Calculated properties

Sr<sub>2</sub>BiTaO<sub>6</sub> in Fm-3m, lattice fixed to that of Ba<sub>2</sub>BiTaO<sub>6</sub> / DD-r²SCANH / computed bandgap 4.01 eV
Fe<sub>8</sub>Li<sub>3</sub>ZnGe<sub>4</sub> in I4/mmm / PBEsol+DMFT / computed bandgap 0.00 eV
Mg<sub>2</sub>Cd<sub>2</sub>ZnS<sub>5</sub> in Cm / DFT (PBEsol) / average electron effective mass 0.19 mₑ
NaBiTi2O6 in P4mm / DFT (PBEsol) / orientationally averaged effective hole mass (harmonic average) 0.525 mₑ
TiFeB2 in P21/c / PET-OMat-S (machine-learned potential) / E<sub>form</sub> -0.59 eV per atom
Au<sub>2</sub>SiO<sub>3</sub> in P2<sub>1</sub>/m / r²SCAN+D3(BJ) / average electron effective mass 1.20 mₑ
YUO<sub>4</sub> in P4/mmm, biaxially strained by +0.8% in the (001) plane / DFT (PBEsol) / ε<sub>⊥</sub> (normal to the (001) plane) -0.404 %
TaAs in I4<sub>1</sub>md, -2% axial strain in the [100] direction / PBEsol+SOC / computed bandgap 0.00 eV
Ba<sub>2</sub>Pd<sub>6</sub>GaAs in R-3m / DFT (PBEsol) (remark: without LO-TO splitting) / ω<sub>max</sub>(Γ) 289 cm^-1
ScRuIn5 in P4/mmm / PBEsol+DMFT / max. long-lived d moment (PM state) 0.109 μ_B / highest instantaneous on-site magnetic moment of the d electrons 1.434 μ_B / ratio of the quasiparticle effective mass to the band mass 1.073
Pd<sub>2</sub>NiSi<sub>4</sub> in R-3m / SevenNet-l3i5 (machine-learned potential) / softest optical mode frequency at q = 0 (negative if unstable) 50.07 cm^-1
MgCd2ZnS4 in P-42m / HSEsol / computed bandgap 2.79 eV
FePt<sub>9</sub>Cu<sub>2</sub> in P4/mmm / PET-OMat-S (machine-learned potential) / second-order elastic constant C<sub>44</sub> 94.59 GPa / Voigt-Reuss-Hill Poisson ratio ν<sub>VRH</sub> 0.344 / longitudinal sound velocity v<sub>l</sub> (polycrystalline) 4.049 km s⁻¹ / isotropic aggregate V<sub>S</sub> 1.974 km s⁻¹ / Debye temperature Θ<sub>D</sub> from the average sound velocity 269.2 K
RbUF<sub>6</sub> in R-3 / SevenNet-0 (machine-learned potential) / softest optical mode frequency at q = 0 (negative if unstable) 53.43 cm^-1
IrNiCu3Al5 in P4mm / BEEF-vdW / mean atomic volume 13.3 Å³/atom
LiRuS<sub>3</sub> in R-3 / r2SCAN meta-GGA / E<sub>form</sub> -0.55 eV per atom
MoAlGe in I4mm / MS-B86bl / mean atomic volume 15.1 Å³/atom
MnSn<sub>2</sub> in I4/mcm, biaxially strained by +1.2% in the (110) plane / r2SCAN meta-GGA / ε<sub>⊥</sub> (normal to the (110) plane) -0.837 %
LaTaN<sub>2</sub>O in Fmmm, Fmmm input geometry / HSEsol / optical absorption threshold at 10 per micron 2.190 eV / reflectance (589 nm) 29.59 % / n(589 nm) 3.326 / k at 589 nm 0.425 / n(193 nm) 2.053 / k at 193 nm 1.373
HfZr<sub>2</sub>VN<sub>4</sub> in C2 / MACE-MPA-0 (machine-learned potential) / E<sub>form</sub> -1.56 eV per atom
SeO2 in Pmc21, at 2 GPa / B1WC / computed direct band gap 5.417 eV
V<sub>11</sub>Cr in Cmmm / PET-OMat-S (machine-learned potential) / mean atomic volume 13.3 Å³/atom
Pb<sub>3</sub>MnBi<sub>2</sub>O<sub>9</sub> in P-3m1, lattice fixed to that of Ba<sub>3</sub>MnBi<sub>2</sub>O<sub>9</sub> / DFT (PBEsol) / magnetization M 0.21 μB per atom
alpha-Cr, shear strain of +4.5% between the [001] and [110] directions / DFT (PBEsol) / DOS within ~0.2 eV of E<sub>F</sub> 0.700 states/eV per atom / average Fermi velocity 5.312 10⁵ m/s / energy difference ΔE with respect to the unstrained lattice 7.296 meV per atom / shear component of the stress tensor 4.835 GPa
Sr3MnO in Pm-3m / r2SCAN meta-GGA / DOS within ~0.2 eV of E<sub>F</sub> 0.728 states/eV per atom / largest on-site spin moment 4.487 μ_B
MgIn<sub>7</sub>La<sub>4</sub>Pt<sub>2</sub>Li<sub>2</sub> in P1, biaxially strained by -0.5% in the (001) plane / PET-OMAD-S (machine-learned potential) / mean atomic volume 23.1 Å³/atom
KLa2MnO5 in Immm, spins up-up-down / SOGGA / magnetization M 0.16 μB per atom
Na<sub>6</sub>O<sub>2</sub>ClBr in Cmmm / DFT (PBEsol) / mean atomic volume 18.4 Å³/atom
Al<sub>2</sub>InGa<sub>5</sub>As<sub>7</sub>Sb in Pm, +1% strain along the [001] axis, no transverse cell relaxation / r2SCAN meta-GGA / energy difference ΔE with respect to the unstrained lattice 0.893 meV per atom / uniaxial stress (tension positive) 1.251 GPa
Co3CuTi2 in P3m1, at 4.5 GPa / r2SCAN meta-GGA / DOS within ~0.2 eV of E<sub>F</sub> 0.846 states/eV per atom / spin polarization near E<sub>F</sub> -40.77 % / largest on-site spin moment 1.747 μ_B
Ba2GdSbO6 in Fm-3m / r2SCAN meta-GGA / largest on-site spin moment 6.739 μ_B
AgBi<sub>2</sub>S<sub>3</sub>Cl in P2<sub>1</sub>/m / PBE0@PBE / computed bandgap 2.02 eV